LDA gives the (010) surface of TaW3 [Immm] (9.0 Å film) a N(E) within ~0.2 eV of E_F of 0.666 states/eV per atom.
HSE12s predicts that a film, in (001) orientation, of Ti2Co (roughly 10 Å in thickness, a {100} face of the cubic parent, outermost titanium substituted with niobium) has a total magnetic moment per atom of 0.92 μ_B/atom.
r2SCAN predicts that tetragonal CaMg5Y4 [P4/mmm, No. 123] has a cell volume per atom of 28.4 Å³/atom.
r2SCAN predicts that the neutral O interstitial (O_i) in trigonal Ti6In2N [P-3m1, No. 164] (27-atom supercell, referenced to the pure elements) has a ΔE_f of -3.70 eV.
Stillinger-Weber (force field) gives monoclinic Cd8Se3STe4 [Pm, No. 6] a bulk elastic modulus of 48 GPa.
DD-r²SCANH gives a Cd dopant on a Li site (Cd_Li) in trigonal KLiSO4 (1 of 6 replaced) a calculated electronic gap between occupied and empty levels of 4.279 eV, a net spin magnetization integrated over the cell of 1 μ_B and a highest spin moment of any atom of 0.322 μ_B.
PBEsol gives Zn4As7P [P1] a formation energy per atom of -0.11 eV atom⁻¹.
HISS predicts that cubic LaAgZn2(110) surface [Fm-3m, No. 225] (9.7 Å slab) has a calculated bandgap of 0.00 eV.
r2SCAN predicts that monoclinic Pd5Au(010) surface [C2/m, No. 12] (4.1 Å slab) (remark: doubtful) has a N(E) within ~0.2 eV of E_F of 2.034 states/eV per atom.
TM gives rhombohedral NaTbSe2 [R-3m, No. 166] a N(E) within ~0.2 eV of E_F of 1.464 states/eV per atom, a mean magnitude of the group velocity on the Fermi surface of 0.416 10⁵ m/s, a spin polarization near the Fermi level of -100 % and a highest spin moment of any atom of 5.737 μ_B.
LDA predicts that a neutral Te-site vacancy (V_Te) (next to 3 Ta) in trigonal HfTaS2Te2 [P3m1, No. 156] (24-atom supercell) has a N(E) within ~0.4 eV of E_F of 0.396 states/eV per atom.
r²SCAN+SOC gives tetragonal ScPt2In [P4/mmm, No. 123] a cell volume per atom of 17.6 Å³/atom.
PET-MAD-S 1.6 (machine-learned potential) predicts that monoclinic AuAsTe [C2/m, No. 12] has a formation energy per atom of 0.03 eV atom⁻¹.
PET-MAD-S 1.6 (machine-learned potential) gives rhombohedral TaW6 [R-3, No. 148] a formation energy per atom of -0.03 eV atom⁻¹.
LDA gives hexagonal Mn4GaC2As [P-6m2, No. 187] a total magnetic moment per atom of 0.77 μ_B/atom.
r²SCAN+SOC gives a Ge dopant on a C site (Ge_C) in cubic Ti3AlC [Pm-3m, No. 221] (1 of 8 replaced) a N(E) within ~0.4 eV of E_F of 0.710 states/eV per atom.